2H-WSe2 in P63/mmc, P on Se's site next to a vacancy of W by HSE (remark: P_Se–v_W(-3) may not be converged; P_Se–v_W can rearrange into a lower defect) => (2-/3-) defect level above the top of the valence band 1.39 eV, (2-/3-) defect level below the bottom of the conduction band 0.06 eV
Ba5Se4S in Immm, Se-on-S antisite defect by DD-RSH-CAM (remark: further charges may be stable) => (2+/0) defect level above the top of the valence band 0.07 eV, (2+/0) defect level below the bottom of the conduction band 3.41 eV
CoZnCa3O6 in C2/c, neutral Zn vacancy, in the zinc-rich limit by r²SCAN+U => defect formation energy 5.0 eV
zinc-blende SiGe in F-43m, Ga on Si's site next to interstitial O, an ordered alloy by HSE => binding energy E_b for Fermi energy at the valence band edge (energy cost of separating the pair) -0.02 eV, binding energy E_b for Fermi energy at mid-gap (energy cost of separating the pair) -0.02 eV, binding energy E_b for Fermi energy at the conduction band edge (energy cost of separating the pair) -0.02 eV, binding energy E_b for neutral defects (energy cost of separating the pair) -0.02 eV
CaFe2Cl6 in C2/m by r²SCAN+U+rVV10 => exfoliation energy normalised by in-plane area 11.2 meV Å⁻², exfoliation energy 45 meV atom⁻¹, exfoliation energy E_exf referenced to a more stable stacking sequence 11.9 meV Å⁻², single-layer ionization energy (IE) 7.09 eV, monolayer electron affinity χ 4.24 eV
cation-ordered rock-salt lithium orthoniobate, (310) face, terminated by LiO (out of Li3NbO4), with half a layer of Li4O4, Li2NbO3 (out of Li3NbO4) and Li2NbO3 beneath, from the bulk band edges by HSE => E_vac − E_CBM 1.8 eV
C4H3KN2O4 in C2/c, (010) face, O-terminated, with C beneath, from the bulk band edges by r²SCAN+rVV10 => ionization energy 6.3 eV
BaYCuSe3 in Cmcm, Ba on Y's site by r²SCAN+rVV10 with HSE06 band edges => (0/-) defect level above the top of the valence band 0.04 eV, (0/-) defect level below the bottom of the conduction band 1.74 eV
YCrO4 (yttrium chromate(V)) in I41/amd, (101) face, Y-terminated, with 2 O beneath by r²SCAN => scalar surface stress ½ Tr f (positive if tensile) -0.5 N/m
AlSb (aluminum antimonide), Sb-on-Al antisite defect by r²SCAN+rVV10 with HSE06 band edges => (2+/+) defect level above the top of the valence band 0.44 eV, (2+/+) defect level below the bottom of the conduction band 1.32 eV, (+/0) defect level above the top of the valence band 0.90 eV, (+/0) defect level below the bottom of the conduction band 0.86 eV, (0/-) defect level above the top of the valence band 1.65 eV, (0/-) defect level below the bottom of the conduction band 0.11 eV
Ti2GdO5 in Pbam, (101) face, Ti-terminated, with GdO2, pattern: 2 of 2 that end so beneath by r²SCAN+U => local magnetic moment of the topmost Gd atoms 6.84 Bohr magnetons, local magnetic moment of the topmost Ti atoms 0.43 Bohr magnetons
CuYCaSe2S in Cmcm, (010) face, Ca-terminated, with 2 Se beneath, from the bulk band edges by HSE => ionization energy 4.0 eV